DFT results

Nb at the metal/ceramic-type coincidence boundary joining Cu(111) to the Si-terminated (111) face of 3C-SiC, most stable site, one solute atom per 0.72 nm², matched at 13:9 surface cells, rotated by 13.9°, SiC strained by -1.4% and -1.4%; r²SCAN (remark: an idealized interface, with no sites tried inside the SiC); nearest C neighbour distance from the Nb solute 2.53 angstrom; nearest Cu neighbour distance from the Nb solute 2.57 angstrom; nearest Si neighbour distance from the Nb solute 2.66 angstrom; QTAIM charge of the Nb solute 1.10 e; site volume of the Nb solute from Voronoi tessellation 13.0 Å^3